Simulation summary

Compound & Space group & Functional & Average volume per atom [A^3/atom] \\
\hline
La2Au & Cmc21 & DFT (r2SCAN) & 32.2 \\
tetragonal GaCo$_2$La$_5$ & I4/mcm & DFT (r2SCAN) & 26.8 \\
tetragonal RhMg$_2$CaBa & P4/mmm & DFT (r2SCAN) & 29.6 \\
tetragonal Al$_5$Fe & I4/mcm & DFT (r2SCAN) & 15.7 \\